Computed values

| Formula | Symmetry | Case | Theory | Remark | Result |
|---|---|---|---|---|---|
| CoPtZn2 | No. 225 | (110) surface plane, film thickness 4.2 Å | HSE03 | - | E_vac − E_F 4.43 eV |
| Sr3Mg2In9 | No. 12 | substitutional Si impurity at the In site (SiIn) (8-fold site), on 1 of 18 sublattice sites | rev-vdW-DF2 | doubtful: it includes the strain energy of another functional's geometry | substitution energy E_sub 0.94 eV |
| KNbO3 | R-3 | (11-20) surface, 10.9 Å film | HSE06 | - | electron affinity χ 2.09 eV |
| Sr2PdGa10 | No. 139 | (101) surface plane, film thickness 8.6 Å | PBEsol | - | near-Fermi-level density of states (DOS, window half-width ≈ 0.2 eV) 0.429 states/eV per atom |
| Cs2CaCd2O4 | No. 12 | neutral antisite Ca on the Cd sublattice (CaCd), cell size N_atoms = 27 | HSE06 | - | avg. 1NN radial relaxation around the defect (+ outward, − inward) 0.025 Å; maximum host-atom displacement 0.090 Å |
| GaAlS3 | No. 155 | substitutional Sb impurity at the S site (SbS) (site 1 of 2), on 1 of 24 sublattice sites | PBEsol | - | net μ_spin per cell 1 μB; largest local spin magnetic moment μ_spin 0.212 μB |
| CmPd3 | - | (111) film, ~7 Å thick, outermost Cm replaced by Hf | HSE06 | - | calculated E_g 0.00 eV |
| Ba3NbFe2O9 | No. 164 | substitutional Rh impurity at the Fe site (RhFe), on 1 of 4 sublattice sites | r2SCAN | - | substitution energy E_sub 1.54 eV |